First-principles data

We ran r²SCAN on a complex of the N interstitial and Ge at a substitutional site (N_{i}–Ge_{Si}) in diamond cubic Si (net spin 1 μB at charge 0 and 0 μB at charge -1, in a metastable form at charge -1) (remark: one charge would lose its carrier to a band; such barriers missed their lab check, and real ones can be far lower) and found that its classical capture barrier from the configuration-coordinate curves (electron capture at charge 0) is 0.04 eV, its Marcus capture barrier (electron capture at charge 0) is 0.04 eV and its Marcus capture barrier (hole capture at charge -1) is 0.75 eV.

We ran B2GP-PLYP-D3(BJ)//ωB97X-D3(BJ) on gaseous IrCp(CO)(thf) (name: carbonyl(cyclopentadienyl)(tetrahydrofuran)iridium) (remark: not checked against measurements) and found that its vertical ionization energy is 6.17 eV, its adiabatic ionization energy is 5.96 eV, its adiabatic electron affinity (the anion is in loosely held pieces) is 0.82 eV and its anion vertical detachment energy (the anion is in loosely held pieces) is 2.25 eV.

When an added F atom (bonded to 1 Si at 1.59 Å; 0.9 Å into the amorphous SiO2 from the Si/SiO2 interface at the channel's lower face) at a Si dangling bond (backed by two Si and one O) with added F (charge 0; 0.2 Å into the amorphous SiO2 from the Si/SiO2 interface at the channel's lower face) in a stack of HfO2/SiO2 (La-doped) on Si(001) is calculated with r²SCAN ΔSCF on HSE06 geometries (remark: atoms' shifts narrowly missed their lab check; one small model of the interface), the core-level F 1s binding energy (from the valence band maximum of Si, calibrated to one measured line) is 685.58 eV.

When B on Al's site next to Si on Al's site in wurtzite AlN (P63mc) (charge 0, spin 1/2, about C1 symmetry, nucleus: N with 1 B at 1.59 Å and 3 Al at 1.90 to 1.92 Å, 1.59 Å from the atom with the most spin) is calculated with HSE06, the principal ¹⁴N hyperfine value (smallest in size) is 12.0 MHz, the principal ¹⁴N hyperfine value (middle in size) is 12.2 MHz, the principal ¹⁴N hyperfine value (largest in size) is 18.1 MHz and the core-polarization part of the isotropic ¹⁴N hyperfine coupling is -0.88 MHz.

We ran r²SCAN on an In atom (bonded to 5 O; 2.97 Å from the defect) at interstitial H (charge -1; as H on metal; nearest metals In at 1.8 Å, In at 2.2 Å, In at 2.8 Å, In at 3.0 Å and In at 3.3 Å) in amorphous In-Zn oxide (In:Zn = 5:1) (remark: such values missed their lab check, which had only other elements; a learned potential made the glass; the structure isn't a minimum in HSE06; usually not the lowest form at this charge) and found that its quadrupole coupling C_Q of ¹¹⁵In is 156 MHz and its field-gradient asymmetry η is 0.81.

We ran r²SCAN on C trapped at a vacancy of Pd in Pd2Si (P-62m) (the lowest of the inequivalent Pd sites, C next to 2 Si and 2 Pd) and found that its shortest C-Si distance is 1.85 Å, its shortest C-Pd distance is 2.14 Å, its distance of C from the nearest ideal Si site (an occupied one) is 1.76 Å and its distance of C from the nearest vacated Pd site is 2.1 Å.

When the I interstitial (I_{i}) in cubic RhAl (Pm-3m) (most stable site, I next to 2 Al and 4 Rh, host Al displaced off the lattice sites, I taken from I2 gas) is calculated with PBEsol on rescaled r²SCAN geometries (remark: not checked against measurements; the small cell strains the interstitial, raising its energy), the solution energy (without zero-point energy) is 11.51 eV and the solution energy (with zero-point energy from r2SCAN) is 11.54 eV.

We ran G0W0@ωB97X-D3(BJ)//ωB97X-D3(BJ) on gaseous MoSF4 (name: tetrafluorosulfidomolybdenum) (remark: not checked against measurements) and found that its binding energy of occupied level 7 (counted from the highest, with levels of like energy grouped) is 16.9 eV, its binding energy of occupied level 8 (counted from the highest, with levels of like energy grouped) is 17.3 eV, its binding energy of occupied level 9 (counted from the highest, with levels of like energy grouped) is 17.5 eV, its binding energy of occupied level 10 (counted from the highest, with levels of like energy grouped) is 18.1 eV, its binding energy of occupied level 11 (counted from the highest, with levels of like energy grouped) is 22.5 eV and its binding energy of occupied level 12 (counted from the highest, with levels of like energy grouped) is 36.0 eV.

We ran HISS on a single O vacancy near where noncrystalline Al2O3 meets the (11-20) face of ZnO (5.5 Å into the ZnO from interface 1, at a site bonded to 4 Zn) (remark: one site in one model; the same calculation in HSE06 missed its lab check) and found that its transition level above valence band of ZnO (+2/0) is 2.23 eV.

When a complex of an O interstitial and a W substitutional on Hf (O_{i}–W_{Hf}) in HfZrO4 (Pc) (polar orthorhombic phase, Hf and Zr in alternate (001) planes, charge -2, spin 1, about C1 symmetry, nucleus: Hf with 7 O at 2.04 to 2.25 Å, 3.59 Å from the atom with the most spin) is calculated with r²SCAN on HSE06 geometries, the net spin on the atom (in its Voronoi cell) is 0.004 electrons.

We ran DD-PBE0 on HSE06 geometries on a complex of a Mg-site vacancy and a Ti substitutional on Mg (VMg–TiMg) in cubic MgO (Fm-3m) (charge +1, spin 1/2, about Cs symmetry, nucleus: Mg with 6 O at 2.01 to 2.23 Å, 2.23 Å from the atom with the most spin) (remark: HSE06, which gave the structure, may spread the hole too far; the isotropic part lacks core polarization) and found that its isotropic ²⁵Mg hyperfine coupling a is 5.12 MHz and its axial ²⁵Mg hyperfine coupling b (A∥ = a + 2b) is -0.92 MHz.

We ran LDA + Kubo-Greenwood on PBEsol geometries on randomly placed Nb atoms on Al sites in CuAl2 (I4/mcm) (11.9 per 100 lattice sites, or 18% of the Al sites, atoms at rest, averaged over directions) and found that its residual resistivity is 119 μΩ cm and its residual resistivity per defect concentration is 10 μΩ cm per % of sites.

When an O atom (neighbours Ga at 1.83 Å (which has 5 O), Ga at 1.89 Å (4 O), Ga at 1.99 Å (6 O)) in amorphous indium-gallium oxide (1:5 In:Ga) (defect-free, quenched sample 2, 1 eV broadening, energy scale calibrated to ZnO's measured peak) is calculated with LAK with a full core hole on r²SCAN geometries (remark: not checked against measurements; a learned potential made the glass), the peak cross-section of the O K-edge absorption (1st of 3 peaks) is 1.28 Mb, the peak cross-section of the O K-edge absorption (2nd of 3 peaks) is 0.74 Mb and the peak cross-section of the O K-edge absorption (3rd of 3 peaks) is 0.45 Mb.

When an In atom (neighbours O at 2.01, 2.12, 2.16 and 2.23 Å; H at 1.84 Å; nearest metal In at 3.29 Å; 1.84 Å from the defect) at an O vacancy holding two H (charge 0; as two H on metals; the missing O was bonded to 4 In; nearest metals In at 2.2 Å, In at 2.2 Å, In at 2.2 Å, In at 2.4 Å and In at 3.7 Å) in amorphous indium-gallium oxide (3:1 In:Ga) is calculated with r²SCAN (remark: not checked against measurements; a learned potential made the glass; with the core hole its sign may differ), the initial-state In 1s binding-energy shift (relative to its element's mean in the defect-free film) is 0.27 eV and the initial-state In 1s binding-energy shift (relative to the same atom without the defect) is 0.16 eV.

When a complex of a Ga substitutional on Si and an As substitutional on Si (GaSi–AsSi) in quartz (SiO2) (P3_221) (in its lowest form at each charge) is calculated with DD-r²SCAN (remark: not checked against measurements), the lowest principal value of the elastic dipole (positive if it expands the crystal) (charge 0) is -1.4 eV, the middle principal value of the elastic dipole (positive if it expands the crystal) (charge 0) is 1.2 eV and the highest principal value of the elastic dipole (positive if it expands the crystal) (charge 0) is 3.8 eV.

We ran ωB97X-D3(BJ) on the product complex (PC) for ReF6 + H2O2 → Re(OOH)F5 + HF (protolysis, gas phase) (doublet) and found that its entropy at 298 K and 1 bar relative to the separated reactants is -163.0 J/(mol K), its F-H distance (additional bond between the two reactants) is 1.60 Å, its F-H Mayer bond order (additional bond between the two reactants) is 0.13, its total Hirshfeld charge on the first reactant's atoms is -0.22 e and its net spin population on the first reactant's atoms is 0.97.

When a Ga atom (with a share of the trapped electrons; neighbours O at 1.86, 1.94, 1.97 and 2.02 Å; nearest metal Ga at 2.60 Å; 1.61 Å from the defect) at an O vacancy (charge 0; the missing O was bonded to 3 Ga; nearest metals Ga at 1.4 Å, Ga at 1.6 Å, Ga at 2.0 Å, Ga at 2.8 Å and Zn at 3.1 Å) in amorphous Ga-Zn oxide (Ga:Zn = 5:1) is calculated with HSE06 on r²SCAN geometries (remark: such values missed their lab check; a learned potential made the glass), the quadrupole coupling C_Q of ⁷¹Ga is 10.8 MHz and the field-gradient asymmetry η is 0.46.

When an O atom (bonded to 1 In and 2 Ga; 2.89 Å from the defect) at an O vacancy (charge 0; the missing O was bonded to 2 Ga; nearest metals Ga at 1.6 Å, Ga at 1.7 Å, Ga at 2.6 Å, In at 3.3 Å and In at 3.5 Å) in amorphous indium-gallium oxide (1:2 In:Ga) is calculated with HSE06 on r²SCAN geometries (remark: such values missed their lab check; a learned potential made the glass), the quadrupole coupling C_Q of ¹⁷O is 5.35 MHz.

We ran LAK with a full core hole on r²SCAN geometries on an O atom (neighbours Ga at 1.77 Å (which has 3 O), Zn at 1.98 Å (4 O), In at 2.10 Å (5 O); 3.03 Å from the defect) at an O vacancy (charge 0; the missing O was bonded to 1 In and 2 Ga; nearest metals Ga at 1.6 Å, In at 1.9 Å, Ga at 2.4 Å, Zn at 2.8 Å and In at 3.6 Å) in amorphous In-Ga-Zn oxide (In:Ga:Zn = 1:2:1) (1 eV broadening, energy scale calibrated to ZnO's measured peak) (remark: not checked against measurements; a learned potential made the glass) and found that its peak cross-section of the O K-edge absorption (1st of 3 peaks) is 0.86 Mb, its peak cross-section of the O K-edge absorption (2nd of 3 peaks) is 1.01 Mb and its peak cross-section of the O K-edge absorption (3rd of 3 peaks) is 0.61 Mb.

We ran r²SCAN on HSE06 geometries on a vanadium substitutional on Ti in anatase TiO2 (charge -1, spin 1, about C2v symmetry, nucleus: Ti with 6 O at 1.88 to 1.99 Å, 3.75 Å from the atom with the most spin, mean of 2 alike) and found that its net spin on the atom (in its Voronoi cell) is 0.030 electrons.

We ran harmonic transition-state theory on rev-vdW-DF2 on the reaction Ir(EtCp)(CO)2* → Ir(cyclo[C(CHCH3)CHCHCHCH])(CO)2* + H* on Ir(111) precovered with 5.6 NH per nm² (1.61 nm² cell) (remark: this method missed its lab check on clean surfaces' barriers; the layer has a lower arrangement that the search missed; the layer rearranges into a higher form than its reference, and a lower one may exist; the search may have missed a lower arrangement of the layer; may be too fast, as any rise to the separated fragments isn't counted) and found that its log10 of the reaction probability per collision from the gas (300 °C, if the layer doesn't block it) is 0.0.

When H3O⁺-mediated acid hydrolysis of Si(OH)3-F at the silicon–fluorine bond in aqueous media (4 further explicit waters, etchant at 1 mol/L, associative path) is calculated with LC-ωPBE-D3(BJ)/SMD//B3LYP-D4 (remark: this method missed its lab check; the change with temperature is unreliable; probably too high, as the hydronium must stay beside the bond), the log10 of the Eyring rate per bond in s⁻¹ (80 °C, 1 mol/L of etchant) is -2.1 and the log10 of the Eyring rate per bond in s⁻¹ (160 °C, 1 mol/L of etchant) is -1.3.

We ran HSE06 on r²SCAN geometries on an O atom (bonded to 1 In, 1 Ga and 1 Zn; 3.51 Å from the defect) at an O vacancy (charge 0; the missing O was bonded to 1 In, 1 Ga and 1 Zn; nearest metals Zn at 1.5 Å, In at 1.6 Å, Ga at 2.6 Å, Ga at 3.3 Å and In at 3.7 Å) in amorphous InGaZnO4 generated with a cooling rate of 3 K/ps (remark: such values missed their lab check; a learned potential made the glass; the sign means little, as η is near 1) and found that its quadrupole coupling C_Q of ¹⁷O is 3.72 MHz.

We ran harmonic transition-state theory on r²SCAN+rVV10//rev-vdW-DF2 on the reaction Al(CH3)3* → Al(CH3)2* + CH3* on Al-terminated RuAl(100) whose surface already holds 1.9 PF3 per nm² (1.07 nm² cell) (remark: the same calculation in rev-vdW-DF2 missed its lab check on clean surfaces' barriers; an adsorbed state may be short-lived) and found that its log10 of the forward rate constant in s⁻¹ (200 °C) is 4.3, its log10 of the forward rate constant in s⁻¹ (300 °C) is 5.9 and its log10 of the forward rate constant in s⁻¹ (400 °C) is 7.0.